Calculated properties

Crystal; Symmetry; Case; Theory; Remark; Result
AuBaGa; P213; -; PBEsol; -; "D(E) averaged from about 0.4 eV below to about 0.4 eV above EF 0.408 states/eV per atom; G_Hill 15.97 GPa; Young's modulus (Voigt–Reuss–Hill average) 43.50 GPa; c11 67.77 GPa; c12 44.73 GPa; c44 19.88 GPa"
Au2PSr; I-4m2; (1 0 0) surface plane, 4.3 Å film; BEEF-vdW; -; surface energy σ 0.65 J/m²
CoPd2Ni5; R3m; -; PBEsol; -; heat of formation 0.08 eV atom⁻¹
AsCoMg; Pnma; (1 1 0) surface plane, 6.7 Å film; r2SCAN+rVV10; doubtful: it includes the strain energy of another functional's geometry; surface energy σ 1.50 J/m²
AlMg3Zn; C2/m; (1 1 0) surface plane, 16.7 Å film; PBEsol; -; calculated electronic band gap 0.00 eV
Nb2PtAl3; P63/mmc; (10-10) surface, 9.0 Å film; r2SCAN; -; "avg. NN distance rNN 2.611 angstrom; film thickness measured between the outermost atomic centers 7.748 angstrom; minimum atomic pair distance r_min 2.427 angstrom"
HfTe5; -; neutral vacant Te site (site 3 of 5) in a sheet, 30-atom cell, Hf-rich; r2SCAN; -; energy of formation 0.56 eV
Al3GaLa2Zn4; P-4m2; neutral vacant La site, 30-atom cell; r2SCAN; -; D(E) averaged from about 0.4 eV below to about 0.4 eV above EF 0.338 states/eV per atom